DFT results

crystal & case & theory & remark & result \\
\hline
a-WO$_3$ with 4.1 OH/nm² (W native oxide model) & inhibitor layer of aniline (bound by aniline + OH* → C6H6N* + H2O), 1.46 nm² surface unit cell & HSE06-D3(BJ)//r2SCAN+rVV10 & r2SCAN+rVV10 missed its lab check on layers' densities and losses; one patch of a glass that a learned potential made; this layer may not form & reaction energy per added molecule (from 0 to 0.7 per nm²) -0.15 eV; reaction energy per added molecule (from 0.7 to 1.4 per nm²) -0.17 eV; reaction energy per added molecule (from 1.4 to 2 per nm²) -0.11 eV; reaction energy per added molecule (from 2 to 2.7 per nm²) 0.02 eV; reaction energy per added molecule (from 2.7 to 3.4 per nm²) 0.40 eV \\
bare (111) surface of Cu$_2$O & ordered monolayer of the sulfonic acid C8H18O3S (R-SO3H → RSO3* + H*, R = octyl, H* on a surface anion) & optB88-vdW on rev-vdW-DF2 geometries & not checked against measurements; a non-stoichiometric surface may be more stable; a small difference, which magnifies errors; at one density or more, not every molecule is bonded to the surface; at one density or more, protons moved, so the layer isn't quite the equation's product; at one density or more, includes a rearrangement of the surface & reaction energy per added molecule (on going from 3.23 to 4.84 per nm², negative if favourable) -1.6 eV \\
hydroxylated α-quartz SiO$_2$(0001) (9.7 geminal silanols/nm²) & ordered monolayer of the silanetriol C6H8O3Si (O-H* + R-Si(OH)3 → O-Si(OH)2R* + H2O, R = phenyl) & r2SCAN+rVV10 on rev-vdW-DF2 geometries & not checked against measurements; the silanes aren't cross-linked; a small difference, which magnifies errors; at one density or more, includes a rearrangement of the surface & reaction energy per added molecule (on going from 3.25 to 4.87 per nm², negative if favourable) -1.2 eV \\
non-crystalline Si$_3$N$_4$ with 4.3 surface NH$_2$ and 4.3 surface NH per square nanometer & inhibitor layer of acetic acid (bound by AcOH + NH2* → C2H3O2* + NH3), 1.16 nm² surface unit cell & optB88-vdW//r2SCAN+rVV10 & r2SCAN+rVV10 missed its lab check on layers' densities and losses; one patch of a glass that a learned potential made; the slab has a lower form & reaction energy per added molecule (from 0 to 0.9 per nm²) -0.79 eV; reaction energy per added molecule (from 0.9 to 1.7 per nm²) -0.63 eV; reaction energy per added molecule (from 1.7 to 2.6 per nm²) -0.54 eV; reaction energy per added molecule (from 2.6 to 3.4 per nm²) -0.57 eV; reaction energy per added molecule (from 3.4 to 4.3 per nm²) -0.48 eV \\
amorphous InGaZnO4 with 6.9 OH per nm² & inhibitor layer of butanethiol (bound by BuSH + OH* → C4H9S* + H2O), 1.16 nm² cell & optB88-vdW//r2SCAN+rVV10 & r2SCAN+rVV10 missed its lab check on layers' densities and losses; one patch of a glass that a learned potential made; the slab has a lower form & reaction energy per added molecule (from 0 to 0.9 per nm²) -0.90 eV; reaction energy per added molecule (from 0.9 to 1.7 per nm²) -0.69 eV; reaction energy per added molecule (from 1.7 to 2.6 per nm²) -0.68 eV; reaction energy per added molecule (from 2.6 to 3.4 per nm²) -0.70 eV; reaction energy per added molecule (from 3.4 to 4.3 per nm²) -0.40 eV; reaction energy per added molecule (from 4.3 to 5.2 per nm²) -0.28 eV \\
pristine (110) facet of W & ordered monolayer of the amine C18H39N (R-NH2 → RNH2*, R = octadecyl) & optB88-vdW on rev-vdW-DF2 geometries & not checked against measurements; a small difference, which magnifies errors & reaction energy per added molecule (on going from 3.54 to 4.04 per nm², negative if favourable) -2.7 eV; reaction energy per added molecule (on going from 4.04 to 4.72 per nm², negative if favourable) -2.9 eV \\
bare C54-TiSi2(001) & inhibitor layer of (dimethylamino)trimethylsilane (bound by SiMe3(NMe2) → SiC3H9* + C2H6N*), 1.57 nm² cell & optB88-vdW//r2SCAN+rVV10 & r2SCAN+rVV10 missed its lab check on layers' densities and losses; the slab has a lower form & reaction energy per added molecule (from 0 to 0.6 per nm²) -1.39 eV \\
amorphous Al2O3 with 7.2 OH per nm² & inhibitor layer of trimethoxy(phenyl)silane (bound by SiPh(OMe)3 + H* → SiC8H11O2* + CH4O), 1.11 nm² cell & ωB97M-V//r2SCAN+rVV10 & r2SCAN+rVV10 missed its lab check on layers' densities and losses; one patch of a glass that a learned potential made; sensitive to the site; the full layer is bonded otherwise than a lone molecule; the slab has a lower form & reaction energy per added molecule (from 1.8 to 2.7 per nm²) -0.57 eV; reaction energy per added molecule (from 2.7 to 3.6 per nm²) 0.36 eV \\
bare rutile SnO2(110) & ordered monolayer of the thiol C12H26S (R-SH → RS* + H*, R = dodecyl, H* on a surface anion) & BEEF-vdW on rev-vdW-DF2 geometries & not checked against measurements; sensitive to the slab's thickness; a small difference, which magnifies errors; at one density or more, the slab's gap closes, so charge may pass between its sides & reaction energy per added molecule (on going from 3.11 to 4.66 per nm², negative if favourable) 0.0 eV \\
bare wurtzite ZnO(10-10) & ordered monolayer of the phosphonic acid C12H27O3P (R-PO(OH)2 → RPO3H* + H*, R = dodecyl, H* on a surface anion) & r2SCAN+rVV10 on rev-vdW-DF2 geometries & not checked against measurements; a small difference, which magnifies errors; at one density or more, protons moved, so the layer isn't quite the equation's product & reaction energy per added molecule (on going from 2.39 to 2.98 per nm², negative if favourable) -3.9 eV \\
bare TiN(100) & ordered monolayer of the phosphonic acid C11H25O3P (R-PO(OH)2 → RPO3H* + ½ H2, R = undecyl) & optB88-vdW on rev-vdW-DF2 geometries & not checked against measurements; a small difference, which magnifies errors & reaction energy per added molecule (on going from 3.20 to 3.74 per nm², negative if favourable) -4.9 eV; reaction energy per added molecule (on going from 3.74 to 4.48 per nm², negative if favourable) -4.8 eV \\
bare Cu(111) & ordered monolayer of the amine C4H11N (R-NH2 → RNH2*, R = butyl) & optB88-vdW on rev-vdW-DF2 geometries & not checked against measurements; a small difference, which magnifies errors; at one density or more, not every molecule is bonded to the surface & reaction energy per added molecule (on going from 4.55 to 5.21 per nm², negative if favourable) -1.2 eV \\
pristine anatase TiO$_2$(101) & ordered monolayer of the alcohol C8H18O (R-OH → RO* + H*, R = octyl, H* on a surface anion) & r2SCAN+rVV10 on rev-vdW-DF2 geometries & not checked against measurements; a small difference, which magnifies errors; at one density or more, protons moved, so the layer isn't quite the equation's product & reaction energy per added molecule (on going from 2.58 to 3.45 per nm², negative if favourable) -1.4 eV; reaction energy per added molecule (on going from 3.45 to 5.17 per nm², negative if favourable) -1.8 eV \\
hydroxylated h-La$_2$O$_3$(0001) with 10.0 OH nm⁻² & inhibitor layer of (dimethylamino)trimethylsilane (bound by SiMe3(NMe2) + H* → SiC3H9* + C2H7N), 1.20 nm² surface unit cell & HSE06-D3(BJ)//r2SCAN+rVV10 & r2SCAN+rVV10 missed its lab check on layers' densities and losses; the slab has a lower form; this layer may not form & reaction energy per added molecule (from 0 to 0.8 per nm²) -1.33 eV; reaction energy per added molecule (from 0.8 to 1.7 per nm²) -1.36 eV; reaction energy per added molecule (from 1.7 to 2.5 per nm²) -1.39 eV; reaction energy per added molecule (from 2.5 to 3.3 per nm²) -0.13 eV \\
bare Mo(110) & inhibitor layer of trimethoxy(propyl)silane (bound by Si(nPr)(OMe)3 → SiC5H13O2* + CH2O* + ½ H2), 1.54 nm² cell & RPBE//r2SCAN+rVV10 & r2SCAN+rVV10 missed its lab check on layers' densities and losses; the first product reacted further & reaction energy per added molecule (from 0 to 0.7 per nm²) -0.52 eV; reaction energy per added molecule (from 0.7 to 1.3 per nm²) 0.02 eV; reaction energy per added molecule (from 1.3 to 2 per nm²) 1.58 eV \\
bare amorphous HfO2 & inhibitor layer of aniline (bound by aniline → C6H6N* + H*), 1.19 nm² cell & ωB97M-V//r2SCAN+rVV10 & r2SCAN+rVV10 missed its lab check on layers' densities and losses; one patch of a glass that a learned potential made & reaction energy per added molecule (from 0 to 0.8 per nm²) -2.12 eV; reaction energy per added molecule (from 0.8 to 1.7 per nm²) -2.25 eV; reaction energy per added molecule (from 1.7 to 2.5 per nm²) -1.03 eV \\